First-principles data

r2SCAN+rVV10 predicts that an isolated slab with 6 metal-atom layers built from bulk P21/c HfO2 in the (001) orientation (2 × 1 lateral supercell, no passivation, Ba_Hf ×1 and V_O ×1 per 53 Å² cell, dopants in the mid-slab layers) (remark: not checked against measurements) has a dopant solution energy per Ba atom, rock-salt BaO consumed and monoclinic HfO2 released of 2.299 eV per Ba and a magnitude of the doping-induced change in the vacuum-level step of 0.11 eV.